DFT-PBEsol predicts that AuPt4 in C2/m, No. 12 (remark: doubtful) has a density of states N(E) averaged over approximately E_F ± 0.4 eV of 1.215 states/eV per atom. SCAN gives a Sn_Ni center in vaesite (NiS2) (1 of 8 replaced) a density of states N(E) averaged over approximately E_F ± 0.4 eV of 0.675 states/eV per atom. DFT-PBEsol predicts that a Si_Ge center (site 1 of 2) in LiGe in I4_1/amd, No. 141 (8.33% Si substitution) has a density of states N(E) averaged over approximately E_F ± 0.4 eV of 0.212 states/eV per atom. DFT-PBEsol gives Au in Fm-3m a density of states N(E) averaged over approximately E_F ± 0.4 eV of 0.303 states/eV per atom. DFT-r2SCAN predicts that a two-dimensional crystal of CuTe has a density of states N(E) averaged over approximately E_F ± 0.4 eV of 0.339 states/eV per atom. DFT-r2SCAN gives a Mg_Ti center in alpha-Ti (6.25% Mg substitution) a density of states N(E) averaged over approximately E_F ± 0.4 eV of 1.081 states/eV per atom. DFT-PBEsol predicts that a Zr_Nb center in Nb2CP in P6_3/mmc, No. 194 (1 of 16 replaced) has a density of states N(E) averaged over approximately E_F ± 0.4 eV of 0.322 states/eV per atom. PBE+rVV10L gives an O_N center in NbTaCN in P3m1, No. 156 (11.1% O doping, -0.5% biaxial strain in the (0001) plane) a density of states N(E) averaged over approximately E_F ± 0.4 eV of 0.382 states/eV per atom. DFT (LDA) gives Ge3C2S2 in P3 a density of states N(E) averaged over approximately E_F ± 0.4 eV of 0.179 states/eV per atom. DFT (LDA) predicts that AgCu2Sn in P21/m has a density of states N(E) averaged over approximately E_F ± 0.4 eV of 0.250 states/eV per atom. DFT-r2SCAN predicts that Hf3CN2 in P-3m1 has a density of states N(E) averaged over approximately E_F ± 0.4 eV of 0.266 states/eV per atom. vdW-DF-cx gives a Sc_Hf center in cubic Laves phase Zn2Hf (1 of 8 replaced) a density of states N(E) averaged over approximately E_F ± 0.4 eV of 0.885 states/eV per atom. rSCAN predicts that Pt substituting for Ni (site 2 of 2) in CoNi3Si8 in C2/m (1 in 9) has a density of states N(E) averaged over approximately E_F ± 0.4 eV of 0.174 states/eV per atom. TPSS predicts that a V_Ni[0] center in Ni3Si in Pm-3m, No. 221 (calculated in a cell of 32 atoms) (remark: doubtful) has a density of states N(E) averaged over approximately E_F ± 0.4 eV of 0.555 states/eV per atom. DFT-PBEsol predicts that a V_Te[0] center (site 2 of 3) in Sn4S4SeTe3 in Cm, No. 8 (calculated in a cell of 24 atoms) has a density of states N(E) averaged over approximately E_F ± 0.4 eV of 0.230 states/eV per atom. DFT-PBE gives an Ag_Mo center in MoWNb in P3m1, No. 156 (11.1% Ag substitution) a density of states N(E) averaged over approximately E_F ± 0.4 eV of 0.643 states/eV per atom. DFT-PBEsol gives Mn2CoFe2 in I4mm, No. 107 a density of states N(E) averaged over approximately E_F ± 0.4 eV of 1.136 states/eV per atom, a degree of spin polarisation around E_F of 39.75 % and a maximum local spin moment of 2.420 Bohr magnetons. optB86b-vdW gives Si4CGe3 in R3m, No. 160 a density of states N(E) averaged over approximately E_F ± 0.4 eV of 0.099 states/eV per atom. DFT-PBEsol predicts that TiHfN in Cmmm, No. 65 has a density of states N(E) averaged over approximately E_F ± 0.4 eV of 0.491 states/eV per atom. LAK gives CrMoW2N4 in P3m1, No. 156 (remark: doubtful) a density of states N(E) averaged over approximately E_F ± 0.4 eV of 0.450 states/eV per atom. LAK gives ZrHf2C3 in C2/m, No. 12 a density of states N(E) averaged over approximately E_F ± 0.4 eV of 0.122 states/eV per atom. rSCAN gives a V_Ir[0] center in Al2IrLi in Fm-3m, No. 225 (calculated in a cell of 32 atoms) a density of states N(E) averaged over approximately E_F ± 0.4 eV of 0.334 states/eV per atom. DFT-r2SCAN predicts that NiLaBN in P4/nmm, No. 129 has a density of states N(E) averaged over approximately E_F ± 0.4 eV of 0.414 states/eV per atom. rSCAN predicts that a B_C center (site 2 of 6) in NbSi2C3 in P3m1, No. 156 (5.56% B substitution) has a density of states N(E) averaged over approximately E_F ± 0.4 eV of 0.266 states/eV per atom. r²SCAN+D3(BJ)-ATM predicts that a Ga_Ge center (next to 6 Ag and 3 Sc) in AgScGe in P31m, No. 157 (1 of 18 replaced) has a density of states N(E) averaged over approximately E_F ± 0.4 eV of 0.224 states/eV per atom. DFT-PBE predicts that a neutral Nb-on-Cr antisite in C15 NbCr2 in Fd-3m (24-atom cell) has a density of states N(E) averaged over approximately E_F ± 0.4 eV of 0.987 states/eV per atom. DFT-PBE gives a Bi_W center in Mo3WN4 in P-3m1, No. 164 (1 of 4 replaced) a density of states N(E) averaged over approximately E_F ± 0.4 eV of 0.413 states/eV per atom. AM05 predicts that Au substituting for Co in Co2Ag in P-3m1 (25% Au) has a density of states N(E) averaged over approximately E_F ± 0.4 eV of 1.001 states/eV per atom, a degree of spin polarisation around E_F of -69.58 %, a total magnetic moment per cell of 5.212 Bohr magnetons and a maximum local spin moment of 1.791 Bohr magnetons. rev-vdW-DF2 predicts that Sn4Si4C5Ge3 in Pm, No. 6 has a density of states N(E) averaged over approximately E_F ± 0.4 eV of 0.137 states/eV per atom. WC gives NbMoN2 in P-6m2, No. 187 (remark: doubtful) a density of states N(E) averaged over approximately E_F ± 0.4 eV of 0.472 states/eV per atom. DFT-PBE predicts that a Hf_Y center in YLa3As4 in I4/mmm, No. 139 (1 of 4 replaced) has a density of states N(E) averaged over approximately E_F ± 0.4 eV of 0.143 states/eV per atom. DFT (LDA) predicts that rock-salt TiN in Fm-3m has a density of states N(E) averaged over approximately E_F ± 0.4 eV of 0.417 states/eV per atom.